At the PET-MAD-S 1.6 (machine-learned potential) level, Ag₄AlSnSb₂ (space group P4̄m2, tetragonal) shows an E_form of 0.15 eV/atom. At the r2SCAN level, Zn₇S₂Se₂Te₃ (space group C2/m, monoclinic) shows a V/N of 20.4 Å^3/atom. At the PET-OMAD-S (machine-learned potential) level, Hf₇AlC₂N₂ (space group Pmm2, orthorhombic) (+1.5% biaxial strain in the (001) plane) shows a strain energy of 8.270 meV atom⁻¹ and an average in-plane stress (tensile positive) of 5.681 GPa. At the PET-OMAD-S (machine-learned potential) level, CaLaY₂Te₄ (space group P2/m, monoclinic) shows a compression modulus of 59 GPa. According to PBEsol+SOC, LaRuGe₂ (space group P2₁/m, monoclinic) has a calculated VBM–CBM gap of 0.00 eV. At the r2SCAN level, ordered In₀.₈₇₅Ga₀.₁₂₅Sb₀.₆₂₅As₀.₃₇₅ (space group P3m1, trigonal) (at 2 GPa) shows a calculated VBM–CBM gap of 0.00 eV. At the Stillinger-Weber (force field) level, CdHg2S2Se (space group Cmc21) (remark: without LO-TO splitting) shows a top zone-centre optical mode of 354 cm⁻¹. Experiment gives unstrained CdSnO3 (perovskite type, Pnma) a density of 7.615 g/cm³ (X-ray cell volume). At the r2SCAN level, CdSnO₃ (space group R3̄c, rhombohedral) (-2% biaxial strain in the (0001) plane) shows a cell parameter a of 5.459 Å, a c lattice constant of 14.13 Å, a calculated density of 7.628 g/cc, a mean nearest-neighbour distance of 2.070 Å, a shortest Sn–neighbor distance in the first coordination shell of 2.048 Å and a largest Sn–ligand distance in the first coordination shell of 2.048 Å. At the PET-MAD-S 1.6 (machine-learned potential) level, α-Ta₃Ge (on the lattice of Ta3Si) shows a VRH shear modulus G of 84.04 GPa, a Hill-averaged Young's modulus of 220.7 GPa, a c11 of 293.0 GPa, a c12 of 162.9 GPa, a c13 of 128.2 GPa and a c33 of 346.5 GPa. According to PBEsol, La₃Ru₂Ge₃ (space group C2/m, monoclinic) (+2% biaxial strain in the (010) plane) has a density of states within about 0.2 eV of the Fermi energy of 0.589 states/eV per atom, a strain energy of 7.721 meV atom⁻¹ and an average in-plane stress (tensile positive) of 2.655 GPa. At the PET-OMat-S+D3(BJ) (machine-learned potential) level, NaAcPb₂S₄ (space group Cmme, orthorhombic) shows an E_form of -1.24 eV/atom. According to rVV10, NiO2 (space group P42/mnm) has an E_form of -0.79 eV/atom. According to PBEsol, BaMnNiP₂ (space group I4̄m2, tetragonal) (+1.5% shear strain between [001] and [100]) has a density of states within about 0.2 eV of the Fermi energy of 0.520 states/eV per atom, a strain energy of 0.693 meV atom⁻¹ and a shearing stress of 0.847 GPa. At the PBEsol level, MoFeCoGe (space group F4̄3m, cubic) (remark: without LO-TO splitting) shows a top zone-centre optical mode of 226 cm⁻¹. According to r2SCAN, Pb₂SiGe₂ (space group Cm, monoclinic) has a V/N of 28.7 Å^3/atom. According to MS1, Ni₇Zn₃ (space group C2/m, monoclinic) (spins ferromagnetic) (remark: doubtful: it includes the strain energy of another functional's geometry) has an E_form of -0.11 eV/atom.